Simulation summary

Calculations on a Mg substitutional on Zn in SrPtZn [P6<sub>3</sub>/mmc] (site fraction 1/8) with DFT-PBEsol yield a substitution energy of 0.19 eV.
Calculations on MnAl<sub>2</sub>O<sub>4</sub> spinel [Fd-3m] with DFT-r2SCAN (remark: not the ground state) yield a V/N of 9.8 Å³/atom.
Calculations on the (10-10) surface of Cd6SSe5 [P31m] (12.8 Å film) with DFT-r2SCAN yield a CBM depth below vacuum of 4.32 eV.
Calculations on a sheet of SnO [Pca2<sub>1</sub>] (2-layer-thick film) with r²SCAN+SOC yield a CBM effective mass of 0.55 m_e.
With DFT-r2SCAN, we obtain for neutral antisite Si on the Ni sublattice in SrNi<sub>2</sub>Si<sub>2</sub>N [I4/mmm] (30-atom supercell) a DOS within ~0.4 eV of E<sub>F</sub> of 0.331 states/eV per atom.
Calculations on a N substitutional on O in Sr<sub>2</sub>TiCrO<sub>6</sub> [Fm-3m] (site fraction 1/24) with HSEsol yield a total magnetization of the cell of 7 μB and a maximum local spin moment of 1.762 μB.
Calculations on a neutral Pt-on-Ge antisite in CaCuPtGe2 [I-4m2] (25-atom cell) with mBEEF yield a DOS within ~0.4 eV of E<sub>F</sub> of 0.417 states/eV per atom.
Calculations on Co substituting for Mo in A15 Mo3Ge [Pm-3n] (1 in 24) with r²SCAN+rVV10 yield a DOS within ~0.4 eV of E<sub>F</sub> of 0.515 states/eV per atom, a near-E<sub>F</sub> spin polarization of -1.10 % and a maximum local spin moment of 1.736 μB.
Calculations on Ca<sub>4</sub>RhAu<sub>3</sub> [R-3m] with MACE-MPA-0 (machine-learned potential) yield a lowest Γ-point phonon frequency excluding acoustic modes (imaginary reported as negative) of 43.12 1/cm.
With TM, we obtain for a neutral vacancy on the Hg sublattice (site 3 of 3) in BeCdHg<sub>6</sub>Se<sub>8</sub> [P-42m] (vs. pure elements, 32 atoms/cell) (remark: doubtful: it includes the strain energy of another functional's geometry) a formation energy of 1.53 eV.
With DFT-PBEsol, we obtain for the (110) surface of Au3Ge2 [P-1] (8.9 Å film) (remark: doubtful) a DOS within ~0.2 eV of E<sub>F</sub> of 0.360 states/eV per atom.
Calculations on a C substitutional on Zn in stannite-type Cu<sub>2</sub>ZnGeTe<sub>4</sub> (site fraction 1/4) with DFT-HSE06 yield a calculated energy separation between the highest filled and lowest empty states of 0.000 eV.
With DFT-PBEsol, we obtain for neutral antisite Zn on the B sublattice in LaIr<sub>2</sub>Zn<sub>2</sub>B [P4/mmm] (24-atom supercell) a DOS within ~0.4 eV of E<sub>F</sub> of 0.332 states/eV per atom.
With DFT (LDA), we obtain for the (11-20) surface of RuIrNi2Al4 [R-3m] (10.4 Å film) (remark: doubtful) a DOS within ~0.2 eV of E<sub>F</sub> of 0.446 states/eV per atom.
Calculations on Zr<sub>2</sub>CS MAX phase with DFT-PBEsol (remark: doubtful: the average over energy may be far from the value at the Fermi level itself, and can even change the other way) yield a DOS within ~0.4 eV of E<sub>F</sub> of 0.224 states/eV per atom.
Calculations on Mg<sub>6</sub>Ir<sub>2</sub>Ag(11-20) [P-3m1] (9.1 Å thick film) with DFT-PBEsol yield a surface energy per unit area of 1.12 J m-2.
With DFT-r2SCAN, we obtain for Al<sub>2</sub>Ga<sub>4</sub>N<sub>2</sub>P<sub>3</sub>As [P1] a calculated band gap of 0.29 eV.
With DFT-PBEsol, we obtain for a neutral vacancy on the Si sublattice (next to 4 Co, 1 Pd and 4 Pt) in Co<sub>2</sub>PtPdSi<sub>2</sub> [P4mm] (24-atom supercell) a mean outward displacement of first-shell atoms from the defect site of -0.060 Å and a largest displacement magnitude among host-lattice atoms of 0.142 Å.
With DFT-r2SCAN, we obtain for Na<sub>10</sub>AsPO<sub>8</sub>Te<sub>2</sub> [P-4m2] a CBM effective mass of 0.36 m_e.
Calculations on TiPtAuCu [I-4m2] with MGGAC yield a calculated band gap of 0.00 eV.
With DFT-PBEsol, we obtain for MgAg<sub>3</sub>Ga<sub>3</sub> [R-3] a bulk modulus of 69 GPa.
Calculations on TiNbSi [P-62m] with DFT-PBEsol yield a second-order elastic constant C<sub>33</sub> of 261.1 GPa, a second-order elastic constant C<sub>44</sub> of 111.4 GPa, a Poisson's ratio (Hill) of 0.278, an isotropic aggregate V<sub>P</sub> of 7.133 km/s, a polycrystalline shear wave velocity of 3.956 km/s and a Debye temperature from elastic wave velocities of 525.9 K.
With DFT-PBEsol, we obtain for Ag<sub>2</sub>CdSiSe<sub>2</sub>Te<sub>2</sub>(110) [Fmm2] (9.1 Å thick film) a CBM depth below vacuum of 4.35 eV.
Calculations on a neutral vacancy on the Te sublattice (site 2 of 2) in La<sub>8</sub>P<sub>3</sub>NTe<sub>4</sub> [R-3m] (vs. pure elements, 32 atoms/cell) with PET-OMAD-S (machine-learned potential) yield a formation energy of 2.86 eV.